Simulation summary

CH3C(O)2CHC(CH)O* + O* → CH3C(O)2CC(CH)O* + OH* on Ru(10-15)
functional: rev-vdW-DF2
remark: not checked against measurements
reaction energy for separately adsorbed reactants and products: 0.10 eV